## β-NiAl
PBE results
D(E) averaged from about 0.2 eV below to about 0.2 eV above EF: 0.427 states/eV per atom
Fermi-surface average of vF: 6.887 10⁵ m/s

## V2FeCo5N2 (space group Fmmm, orthorhombic)
MACE-MPA-0 (machine-learned potential) results
volume per atom: 10.4 A^3/atom

## B2 TiRu (space group Pm-3m), W substituting for Ti, 1 in 16
PBEsol results
D(E) averaged from about 0.4 eV below to about 0.4 eV above EF: 0.375 states/eV per atom

## alpha-GeSe (space group Pnma)
PBE results
remark: doubtful: it includes the strain energy of another functional's geometry
E_form: -0.23 eV atom⁻¹
experiment: formation enthalpy = -0.26066 eV/atom (298.15 K)